We ran r2SCAN on BeTe4Zn3 (P-43m, cubic) (+0.75% equibiaxial strain in (111)) and found that its static k value is 10.
When InGaS2Te (Cc) is calculated with r2SCAN+D3(BJ), the static k value is 11.
When AgBiCl6Cs2 double perovskite (Fm-3m, cubic) (-2.4% equibiaxial strain in (001)) is calculated with r2SCAN, the static k value is 11.
When Ba2H2Se (P-3m1, trigonal) (at 8 gigapascals) is calculated with BLYP, the static k value is 9.
We ran PBEsol on AuBaNaSeTe (P2, monoclinic) (uniaxial strain ε = -0.8% along [010]) and found that its static k value is 12.
When Ba2O5RbTa (Immm, orthorhombic) is calculated with PBEsol, the static k value is 29.
When HfLa2O6Zn (R-3, rhombohedral) (in the La2ZnPtO6 lattice) is calculated with r2SCAN, the static k value is 43.
We ran r2SCAN on CsMgSe3Y (Cmcm, orthorhombic) and found that its static k value is 11.